First-principles data

At the SCAN level, Ba₂SnTiO₆ (space group Fm3̄m) shows a relative energy vs. the P4/mmm polymorph of -7.67 meV/atom.